DFT results

| Crystal | Case | Method | Remark | Final-state (screening) part of the Hf 4f shift (relative to the mean line inside the orthorhombic Hf0.5Zr0.5O2 without the defect) [eV] |
|---|---|---|---|---|
| orthorhombic Hf0.5Zr0.5O2(100) slab supported on non-crystalline SiO2 | Hf atom (bonded to 6 O at 1.93 to 2.52 Å; 2.4 Å from the defect's centre; 1.4 Å into the orthorhombic Hf0.5Zr0.5O2 from the interface) at an O vacancy (charge +2; 0.4 Å into the orthorhombic Hf0.5Zr0.5O2 from the interface) in a stack | PBEsol ΔSCF on HSE06 geometries | atoms' shifts narrowly missed their lab check; one small model of the interface; the alloy is an ordered stand-in; the frozen core made Hf's shifts 21% too large in test molecules | 0.15 |